Simulation summary

crystal & space group & system & method & c-axis phonon thermal conductivity κ$_{ph}$ at T = 300 K (Boltzmann transport equation, r²SCAN meta-GGA) [W/m·K] & expt. \\
\hline
Ca$_6$Mg(CO$_3$)$_7$ & R-3, #148 & temperature: 300 & r²SCAN & 1.55 & - \\
MoTeSe & P-3m1, #164 & temperature: 300 & r²SCAN+rVV10 & 2.15 & - \\
dolomite-type MgSn(BO$_3$)$_2$ & - & temperature: 300 & r²SCAN & 12.16 & - \\
zinc-blende gallium antimonide & F-43m, #216 & temperature: 300 & r²SCAN+rVV10 & 37.53 & thermal conductivity 33 W/(m K) (zincblende, 298 K) \\
RbSc$_5$Te$_8$ & C2/m, #12 & temperature: 300 & r²SCAN & 0.42 & - \\
β-lead tellurite & - & temperature: 300 & r²SCAN & 0.78 & - \\
CdIn$_2$GeN$_4$ & I-42m, #121 & temperature: 300, grain: 20 & r²SCAN+rVV10 & 34.60 & - \\
yttrium molybdate & C2/c, #15 & temperature: 300 & r²SCAN & 1.22 & - \\